[r²SCAN] monolayer of NbOI2-type TaOClBr (Cl and Br on alternate bridges, with the metals paired across Cl), relaxed from a polar start (remark: not checked against measurements; it has no polar well; another form is lower than the polar one): M–O chain-axis lattice parameter = 3.841 Å, cell length along the halogen-bridged axis = 6.847 Å, distance between the top and bottom atomic planes = 3.93 Å, Δd_M–M, long minus short metal–metal distance across the halogen bridges = 1.044 Å
[r²SCAN] NbOI2-type NbOClI monolayer, Cl above / I below, relaxed from a polar start (remark: not checked against measurements): M–O chain-axis lattice parameter = 3.895 Å, cell length along the halogen-bridged axis = 7.182 Å, distance between the top and bottom atomic planes = 4.23 Å, Δd_M–M, long minus short metal–metal distance across the halogen bridges = 1.095 Å, in-plane 2D polarization = 141 pC/m, V(top vacuum) − V(bottom vacuum) = -1.039 V